With transition-state theory on r2SCAN+rVV10 (no better than guessing on published processes), we obtain for the initial uptake of Mo(CO)6 with no inhibitor on bare Mo(110) versus β-Si3N4(0001) with 6.0 Cl and 6.0 NH per nm² (precursor at 10 Pa) (remark: this method missed its lab check on sticking probabilities; first steps on ideal surfaces, not a film's selectivity; this approach missed its lab check on selectivity; uptake on Mo(110) may be too high) a log10 of the uptake rate on Mo(110) over that on chlorinated Si3N4 (150 °C) of 18.3, a log10 of the uptake rate on Mo(110) over that on chlorinated Si3N4 (250 °C) of 15.4 and a log10 of the uptake rate on Mo(110) over that on chlorinated Si3N4 (350 °C) of 13.4.
Calculations on Rh3Te2 (space group Cmcm) (r2SCAN structure, axes a < c < b) with LAK yield a ⟨v_F⟩ of 4.77 ×10⁵ m/s.
Calculations on the reaction GeH4(g) → GeH3* + H* (dissociative adsorption) at the two atoms of one dimer (bare Si and bare Si) on clean Ge(001)-2×1, with its top layer of Si (2.56 nm² cell) with r2SCAN+rVV10 yield a TS distance between the Ge and Si atoms that become bonded of 2.99 Å, a TS distance between the H and Si atoms that become bonded of 1.60 Å, a transition-state interatomic distance of the Ge–H bond broken in the reaction of 1.80 Å and a lower-bound estimate of the transition structure's imaginary frequency of 215 cm-1.
Calculations on the reaction Ti(CH3)Cl3* + Si* → Ti(CH3)Cl2* + SiCl* on Si-terminated C49-TiSi2(021) (axes a < c < b) with rev-vdW-DF2 (remark: this method missed its lab check) yield an activation energy E_a (reference: reactants adsorbed separately) of 0.42 eV.
Calculations on layered hexagonal (held flat) ZnO with uncompensated vacancies on 2.08% of the O sites (fully relaxed Zn₄₈O₄₇ supercell) with LDA (remark: not checked against measurements) yield a total energy relative to the wurtzite structure of 126.6 meV per formula unit.
Calculations on CaPd₂P₂ (space group I4/mmm) (geometry optimized at the r²SCAN level) with r²SCAN yield a resistivity–mean free path product for transport along a, constant-λ approximation of 16.2 ×10⁻¹⁶ Ω m², a (ρ₀λ)_c, constant mean free path of 9.63 ×10⁻¹⁶ Ω m² and a ratio λ/⟨σ⟩ of mean free path to direction-averaged conductivity (constant λ) of 13.2 ×10⁻¹⁶ Ω m².
With r2SCAN+rVV10, we obtain for the reaction O-H* + Mo(NtBu)2(NMe2)2 → O-Mo(NtBu)2(NMe2)* + HNMe2 (Mo(NtBu)2(NMe2)2 = bis(tert-butylimido)bis(dimethylamido)molybdenum) at a full inhibitor layer of (dimethylamino)trimethylsilane (bound by SiMe3(NMe2) + H* → SiC3H9* + C2H7N; 2.7 per nm²), less one molecule per cell, on amorphous Al₂O₃ with 7.2×10¹⁴ OH/cm² (simulation cell cross-section 1.11 nm²) (remark: not checked against measurements; from a constrained structure, not a true saddle; one patch of a glass that a learned potential made; the slab has a lower form; the true top may be higher) an apparent barrier (transition state vs. separated reactants) of -0.32 eV and a transition-state destabilization by the inhibitor (positive if raised), inhibited minus uninhibited surface at their respective best sites of 0.86 eV.
Calculations on a full inhibitor layer of chlorotrimethylsilane (bound by SiMe3Cl → SiC3H9* + Cl*) on clean (110) surface of tungsten (A = 1.48 nm², θ = 2.0 molecules nm⁻²) with r2SCAN+rVV10 (remark: its electronic state is in doubt) yield a Φ of 3.50 eV.
With harmonic transition-state theory on r2SCAN+rVV10//rev-vdW-DF2, we obtain for the reaction Al(hfac)(CH3)* → Al(CH3)* + hfac* on Ru(0001) (hfac: hexafluoroacetylacetonate) (remark: the same calculation in rev-vdW-DF2 missed its lab check on barriers) a base-10 logarithm of the forward reaction rate constant in s⁻¹ at 200 °C of -0.2, a base-10 logarithm of the forward reaction rate constant in s⁻¹ at 300 °C of 2.2, a base-10 logarithm of the forward reaction rate constant in s⁻¹ at 400 °C of 3.9 and a log10 of the reverse rate coefficient in s⁻¹ per surface site at 300 °C, for unit coverages of the reacting species of 10.4.
With harmonic transition-state theory on rev-vdW-DF2, we obtain for the reaction C2H2* → CHC* + H* on Si-terminated TiSi(210) (axes b < c < a) (remark: this method missed its lab check on barriers) a base-10 logarithm of the forward reaction rate constant in s⁻¹ at 200 °C of 0.5, a base-10 logarithm of the forward reaction rate constant in s⁻¹ at 300 °C of 2.8, a base-10 logarithm of the forward reaction rate constant in s⁻¹ at 400 °C of 4.4, a log10 of the reverse rate coefficient in s⁻¹ per surface site at 300 °C, for unit coverages of the reacting species of 7.0 and a log10 γ at 300 °C, γ = reaction probability per gas-surface collision of 0.0.
Calculations on NH_ad → H_ad + N_ad on RhSi(011) (MnP-type, Si-terminated, axes b < a < c) with harmonic transition-state theory on optB88-vdW//rev-vdW-DF2 (remark: the same calculation in rev-vdW-DF2 missed its lab check on barriers) yield a base-10 logarithm of the forward reaction rate constant in s⁻¹ at 200 °C of -3.3, a base-10 logarithm of the forward reaction rate constant in s⁻¹ at 300 °C of -0.4, a base-10 logarithm of the forward reaction rate constant in s⁻¹ at 400 °C of 1.6 and a log10 of the reverse rate coefficient in s⁻¹ per surface site at 300 °C, for unit coverages of the reacting species of 3.4.
Calculations on the reaction O-H* + Ru(cymene)(chd) → O-Ru(chd)(cymene·H)* (Ru(cymene)(chd) = (1,3-cyclohexadiene)(p-cymene)ruthenium) on (0001) surface of β-Si₃N₄ with 6.0 OH and 6.0 NH groups per square nanometre (1.50 nm² periodic slab, gas held at 10 Pa) with transition-state theory on rev-vdW-DF2//r2SCAN+rVV10 (remark: this method missed its lab check on sticking probabilities; a lower path may exist; the saddle may be that of another motion; the slab has a lower form; with estimated vibrations) yield a decadic logarithm of the rate coefficient in s⁻¹ for reaction out of the adsorbed state at 250 °C of -1.5.
With r2SCAN+rVV10, we obtain for a Cl atom (in CH3Cl3Mo; bonded to Mo; one of 3 alike) of the adsorbed product of the step O-MoCl4* + AlMe3 → O-MoMeCl3* + AlMe2Cl (earlier: MoCl5 binds at O-H and loses Cl as HCl) on α-cristobalite SiO₂ (101) with silanol number α_OH = 4.9 nm⁻² (single silanols) (adsorbate coverage of 0.61 per nm²) (remark: the product may have lower forms) a d(Cl–Mo) of 2.28 Å and a height above the topmost non-hydrogen atom of the adsorbate-free surface of 1.4 Å.
Calculations on the reaction Si-O + HF → Si-F + H-O of one molecule with one Si-O bond in amorphous-phase Si₄O₅N₂ (for one representative 1.62 Å Si–O bond, attacked Si coordinated by 4 O, leaving O by 2 Si, Si–O–Si angle 131°) with transition-state theory on r2SCAN+rVV10 (remark: not checked against measurements; a learned potential made the glass; may be several orders of magnitude too high; no tunnelling or back reaction) yield a decadic logarithm of the rate coefficient in s⁻¹ for a molecule in the site neighbouring the bond at 25 °C of -12.8 and a common logarithm of the rate per bond in s⁻¹ at sorption equilibrium with 1 bar of gas at 25 °C of -12.8.
Calculations on the gas-phase protolysis Pt(acac)2 + HCl → Pt(acac)Cl + Hacac (Hacac: acetylacetone (enol), acac: acetylacetonate) with ωB97X-D3(BJ) yield a change in entropy from reactants to products at 298 K and 1 bar of 90.1 J/(mol K) and a ΣZPE(products) − ΣZPE(reactants) of 3.6 kJ/mol.
Calculations on interstitial oxygen in a monoclinic HfO₂(001) stack between Ti₃AlC(001) electrodes (electrode side of interface 1, 4.1 Å from the interface, 7.5×10¹³ /cm²) with r²SCAN (remark: one site in one model; not checked against measurements) yield an E_f at the electrode's E_F (O₂ molecule reference) of -4.16 eV.
Calculations on Sr in place of Hf at the 180° domain wall on (010) in polar orthorhombic (Pca21) HfO2 (with the tetragonal pattern reversed and the polar layers in register, which is locally Pbca, charge -2, defect at (0, 0, 0) of the non-polar parent's cell, one defect per 53 Å² of wall) with LDA on r2SCAN+rVV10 geometries (remark: not checked against measurements; uncorrected for its images' field, which can attract the wall) yield a defect binding energy at the domain wall, where positive values favor binding of 0.094 eV and an absolute domain-to-domain energy difference of the defect of 0.000 eV.
Calculations on an O atom (bonded to 2 Ga and 1 Zn; 3.01 Å from the defect) at an O vacancy (charge 0; the missing O was bonded to 1 Ga and 3 Zn; nearest metals Zn at 1.4 Å, Ga at 1.6 Å, Zn at 2.0 Å, Zn at 2.0 Å and Ga at 3.1 Å) in amorphous In-Ga-Zn oxide (In:Ga:Zn = 1:3:2) with HSE06 on r2SCAN geometries (remark: such values missed their lab check; a learned potential made the glass) yield a C_Q (e²qQ/h) of ¹⁷O of 5.59 MHz.
With rev-vdW-DF2, we obtain for AlCl₂I(ads) → AlClI(ads) + Cl(ads) on IrAl(110) with mixed Al/Ir termination (remark: this method puts whole depositions too far uphill) an energy of reaction with all species adsorbed separately of 0.34 eV.
With r²SCAN, we obtain for interstitial O in amorphous Ga-Zn oxide (Ga:Zn = 5:1) (at a site where it rests at charge 0 as a peroxide ion, with O bonded to Ga at 1.84 Å, and O bonded to Ga at 1.87 Å, Ga at 1.93 Å) (remark: a learned potential made the glass; not checked against measurements, and a related check on crystals missed; a single hole may be bound too weakly; one site in one model; a lower form of another sort isn't counted) a (0/−) thermodynamic transition level below the conduction band edge of 1.23 eV, a (−/2−) thermodynamic transition level below the conduction band edge of 1.62 eV, a (0/−) thermodynamic transition level above the valence band edge of 0.93 eV and a (−/2−) thermodynamic transition level above the valence band edge of 0.55 eV.
With LDA on r2SCAN+rVV10 geometries, we obtain for Nb on the Ti site at the 180° ferroelectric domain wall on the (100) plane in tetragonal BaTiO₃ (coherently strained on SrTiO₃, defect in the +1 charge state at (0.5, 0.5, 0.5) of the non-polar reference cell, areal defect density on the wall 1/65 Å⁻², flat-wall migration) (remark: not checked against measurements; may not be converged with the cell's length) an energy barrier for moving the defect-free domain wall over the same wall area of 0.350 eV.
Calculations on aqueous-phase C₅H₁₀NO₂S⁻ (singlet; ligand, in any protonation state: L-methioninate) with ωB97M-V/SMD//B3LYP-D4 with no outer waters yield a net atomic charge of the most negative donor atom from IAO population analysis of -0.79 e and a q_IAO(most positive H) of 0.291 e.
With r2SCAN+rVV10, we obtain for boron-doped wurtzite GaN (16.7% of cation sites) ((0001) film, equibiaxial strain +3%, one SQS realization, cell contents Ga₄₀B₈N₄₈) a V per cation of 21.43 Å³, a lattice constant ratio (c/a) of 1.565, an internal parameter u averaged over the cell of 0.3799 and an average in-plane normal stress, (σ_1 + σ_2)/2, tension positive of 10.5 GPa.
Calculations on diffusive transport of sulfur in the bulk of copper with RPBE (remark: the same calculation in r2SCAN missed its lab check) yield an energy difference between substitutional S and the most stable state of S there of 0.00 eV and a relative energy of the substitutional S–vacancy pair on Cu sites, referenced to the most stable S state there of 0.64 eV.
With ωB97X-D3(BJ), we obtain for gaseous TaCl2⁻ (triplet, anion of: tantalum dichloride) (remark: a ground state's spin is unsure) a vibrational wavenumber in the harmonic approximation (mode 1 out of 4, lowest first) of 60 cm-1, a vibrational wavenumber in the harmonic approximation (mode 2 out of 4, lowest first) of 60 cm-1, a vibrational wavenumber in the harmonic approximation (mode 3 out of 4, lowest first) of 334 cm-1 and a vibrational wavenumber in the harmonic approximation (mode 4 out of 4, lowest first) of 343 cm-1.
With r2SCAN-D4/SMD//B3LYP-D4, we obtain for the aqueous cleavage of the Ge-O bond of GeH(GeH3)2-OH (a cluster model of germanium) by HF2⁻ (3 further explicit waters, etchant at 1 mol/L, associative path) (remark: this method missed its lab check; no saddle was found, so a constrained structure stands in for it) a Gibbs free energy of TS3 (Ge-O bond cleavage) relative to the separated reactants at 25 °C of 28.4 kJ/mol.
Calculations on the coincidence interface of Si-terminated CoSi2(111) with two sheets of graphene (lattice-matched at 3:7 surface cells with a 10.9° twist, mismatch strain of 0.1% and 0.1% taken up by graphene) with RPBE+D4 (remark: the same calculation in r2SCAN missed its lab check; an idealized interface) yield a work of adhesion, W_ad of 0.39 J/m^2.
Calculations on interstitial-type O defect near the boundary of non-crystalline Al₂O₃ on non-crystalline InGa₃Zn₂O₈ (0.9 Å into the amorphous InGa3Zn2O8 from interface 2, bonded to 1 Al + 1 In + 1 O at charge +2, bonded to 1 Ga + 1 In + 1 Zn at charge -2) with HSE (remark: one site in one model; a metastable level; the glass itself may hold the carrier; this method missed its lab check) yield a +1/0 trap level above the valence band edge of amorphous InGa₃Zn₂O₈ of 0.62 eV, an energy from the +1/0 transition level up to the amorphous InGa₃Zn₂O₈ CBM of 2.24 eV, a +1/0 trap level above the valence band edge of amorphous Al₂O₃ of 0.24 eV and an energy from the +1/0 transition level up to the amorphous Al₂O₃ CBM of 5.20 eV.
Calculations on the bond scission of adsorbed CHCH₂CH₂C that gives CCH₂CH₂C* and H* on iridium (111) with RPBE//rev-vdW-DF2 (remark: not checked against measurements) yield an energy of reaction with all species adsorbed separately of -0.59 eV.
With HISS, we obtain for S on the O site (SO) in InGaZnO₄ (space group P2/m) (cation-ordered structure, O site coordinated by 3 In + 1 Zn (mean distance 2.12 Å), total magnetic moment 0 μB for q = +4 and 1 μB for q = +3) (remark: it has rearranged away from the named sites; one charge is never the lowest (negative U); an unsure charge correction) a ΔQ (+4/+3) of 5.86 amu^½ Å and a maximum atomic displacement between charge states +4 and +3 of 0.51 Å.
With ωB97M-V/SMD//B3LYP-D4, we obtain for aqueous Si-O scission with the H₃PO₄/H₃O⁺ pair as the etchant (Si(OSiH₃)₂(OH)-OSiH₃ cluster for SiO₂) (with 3 extra water molecules treated explicitly, 1 mol L⁻¹ preassembled etchant, via an associative pathway) (remark: this method missed its lab check) a relative electronic energy of TS3 (Si-O scission, separated reactants set to zero) of -10.7 kJ/mol and an electronic energy of the product complex relative to the isolated reactants of -37.1 kJ/mol.
With LDA, we obtain for Ruddlesden-Popper-type Sr₂TiO₄ with hafnium substituting for 2 of the titanium atoms in 4 formula units (lowest arrangement found, stress-free, space group P21/c, the ideal Ruddlesden-Popper cell's axes a ≤ b) (remark: the same calculation in r2SCAN+rVV10 missed its lab check) a soft TO mode frequency for E ∥ a of 146 cm-1, a soft TO mode frequency for E ∥ b of 146 cm-1, a wavenumber of the soft transverse optical phonon polarised along c of 225 cm-1, a fractional soft-mode contribution to ε_ion along a of 0.16, a fraction of the b-axis ionic permittivity due to the soft mode of 0.16 and a soft-mode fraction of the ionic dielectric tensor component ε_ion,cc of 0.12.